Simulation summary

1. a-Si0.71B0.29O1.86: r2SCAN+rVV10 (remark: a learned potential made the glass; the cells have voids) longitudinal speed of sound 5.40 km/s, transverse speed of sound 3.23 km/s
2. a-Si0.81B0.19O1.91: r2SCAN+rVV10 (remark: a learned potential made the glass; the cells have voids) longitudinal speed of sound 5.49 km/s, transverse speed of sound 3.29 km/s
3. amorphous Si81Zr10B9 oxynitride with 16% N: r2SCAN+rVV10 (remark: a learned potential made the glass) longitudinal speed of sound 6.24 km/s, transverse speed of sound 3.60 km/s
4. amorphous aluminum silicon boron magnesium oxynitride (Al0.44Si0.26B0.18Mg0.12O1.389N0.121): r2SCAN+rVV10 (remark: a learned potential made the glass) longitudinal speed of sound 6.92 km/s, transverse speed of sound 3.85 km/s
5. a-Si0.5Ca0.29B0.21O1.6: r2SCAN+rVV10 (remark: a learned potential made the glass) longitudinal speed of sound 5.14 km/s, transverse speed of sound 2.87 km/s
6. amorphous B50Si50 oxynitride with 10% N: r2SCAN+rVV10 (remark: a learned potential made the glass; the cells have voids) longitudinal speed of sound 4.98 km/s, transverse speed of sound 2.93 km/s
7. amorphous silicon boron oxynitride (Si0.75B0.25O0.805N0.714): r2SCAN+rVV10 (remark: a learned potential made the glass) longitudinal speed of sound 7.77 km/s, transverse speed of sound 4.50 km/s
8. amorphous Si56B44 oxide: r2SCAN+rVV10 (remark: a learned potential made the glass; the cells have voids) longitudinal speed of sound 4.84 km/s, transverse speed of sound 2.88 km/s
9. amorphous Si92B8 oxynitride with 59% N: r2SCAN+rVV10 (remark: a learned potential made the glass) longitudinal speed of sound 8.76 km/s, transverse speed of sound 5.06 km/s
10. a-Ca0.38B0.37Si0.25O1.44: r2SCAN+rVV10 (remark: a learned potential made the glass) longitudinal speed of sound 5.63 km/s, transverse speed of sound 3.06 km/s
11. amorphous Si74B26 oxide: r2SCAN+rVV10 (remark: a learned potential made the glass; the cells have voids) longitudinal speed of sound 5.39 km/s, transverse speed of sound 3.20 km/s